First-principles data

Calculations on Fr2Na2TeSe (Imma) with hybrid DFT (HSE06) (remark: doubtful: it includes the strain energy of another functional's geometry) yield a mixing enthalpy with respect to P4/nmm FrNaTe and P4/nmm FrNaSe of 9.984 meV/atom.